Simulation summary

neptunium disilicide (C2/c, no. 15), +2.4% [010] uniaxial strain by PBEsol => net magnetic moment μ 0.00 μ_B/atom
PdNi2AuIn2 (Cmmm, no. 65) by OFR2 => DOS within ~0.2 eV of EF 0.621 states/eV per atom
Ca2CoPt3 (R-3m, no. 166) by HSE06 (remark: not the ground state) => heat of formation -0.89 eV/atom
CuAu-I-type PtMn by r2SCAN (remark: doubtful: the run may have ended in a false, metastable or unconverged electronic or spin state) => DOS within ~0.4 eV of EF 0.338 states/eV per atom
Pt6ZnSb (P4/mmm, no. 123) by TM => calculated energy band gap 0.00 eV
Al5SeS4 (Immm), on the lattice of Sc5SeS4 by PET-OMAD-S (machine-learned potential) => bulk elastic modulus 59 GPa
Ta5Ag3 (Cmm2, no. 35) by r2SCAN => volume per atom 17.7 Å³/atom
SrHgF4 (Cmcm) by PET-MAD-S 1.6 (machine-learned potential) => heat of formation -2.80 eV/atom